Simulation summary

- ordered Hf₀.₇₅Ti₀.₂₅C (space group R3̄m), neutral vacant Hf site (VHf) (site 2 of 2), 32-atom cell: GGA-PBE average outward movement of the atoms coordinating the defect site 0.078 Å, maximum atomic displacement in the host lattice 0.078 Å
- lead dibromide (space group P6₃mc), neutral Br on the Pb site (BrPb), 24-atom cell: rev-vdW-DF2 average outward movement of the atoms coordinating the defect site 0.045 Å, maximum atomic displacement in the host lattice 0.077 Å
- CsCl-type IrAl, neutral vacant Al site (VAl), 32-atom cell: GGA-PBEsol average outward movement of the atoms coordinating the defect site 0.010 Å, maximum atomic displacement in the host lattice 0.061 Å
- La2RuFeSi2 (space group P-4m2), neutral La vacancy, 24-atom cell: GGA-PBE average outward movement of the atoms coordinating the defect site -0.017 Å, maximum atomic displacement in the host lattice 0.057 Å
- Si4Ge3Sn (space group P1), neutral Sn-on-Si antisite (next to 2 Ge and 2 Si), 32-atom cell: r²SCAN average outward movement of the atoms coordinating the defect site 0.176 Å, maximum atomic displacement in the host lattice 0.179 Å
- ordered SnBr₀.₅I₁.₅ (space group P3m1), neutral vacant Sn site (VSn) (next to 6 I), 24-atom cell: PBE+D3(BJ) average outward movement of the atoms coordinating the defect site -0.100 Å, maximum atomic displacement in the host lattice 0.166 Å
- ordered Zr₀.₂₅Ti₀.₇₅N (space group Pm3̄m), neutral Zr on the Ti site (ZrTi), 32-atom cell: GGA-PBEsol average outward movement of the atoms coordinating the defect site 0.057 Å, maximum atomic displacement in the host lattice 0.058 Å
- 1T-nickel ditelluride, neutral Te on the Ni site (TeNi), 27-atom cell: GGA-PBEsol average outward movement of the atoms coordinating the defect site 0.280 Å, maximum atomic displacement in the host lattice 0.281 Å
- ordered Ge₀.₁₂₅Si₀.₈₇₅ (space group P4̄3m), neutral Si on the Ge site (SiGe), 32-atom cell: GGA-PBE average outward movement of the atoms coordinating the defect site -0.043 Å, maximum atomic displacement in the host lattice 0.043 Å
- ordered In₀.₈Al₀.₂P₀.₂As₀.₈ (space group Cm), neutral vacant As site (VAs) (site 2 of 4), 30-atom cell: GGA-PBE average outward movement of the atoms coordinating the defect site -0.295 Å, maximum atomic displacement in the host lattice 0.438 Å
- Si₂CGe (space group P3m1), neutral vacant Ge site (VGe) (site 3 of 3), 36-atom cell: GGA-PBE average outward movement of the atoms coordinating the defect site -0.539 Å, maximum atomic displacement in the host lattice 0.605 Å
- Re₂C (space group P6₃/mmc), neutral vacant C site (VC), 24-atom cell: r²SCAN average outward movement of the atoms coordinating the defect site -0.005 Å, maximum atomic displacement in the host lattice 0.030 Å
- ZrTa2Si6 (space group C222), neutral Si vacancy (10-fold site), 36-atom cell: GGA-PBE average outward movement of the atoms coordinating the defect site -0.019 Å, maximum atomic displacement in the host lattice 0.180 Å
- Bi2Sb2S3Te3 (space group Cm), neutral Sb vacancy (site 2 of 2), 30-atom cell: PBE+D3(BJ) average outward movement of the atoms coordinating the defect site -0.008 Å, maximum atomic displacement in the host lattice 0.124 Å
- Cu₂ZnPbS₄ (space group I4̄), neutral vacant Cu site (VCu) (site 1 of 2), 32-atom cell: GGA-PBEsol average outward movement of the atoms coordinating the defect site -0.043 Å, maximum atomic displacement in the host lattice 0.081 Å
- beta-NaFeO2-type magnesium silicon nitride, neutral vacant Mg site (VMg), 32-atom cell: GGA-PBE average outward movement of the atoms coordinating the defect site 0.165 Å, maximum atomic displacement in the host lattice 0.240 Å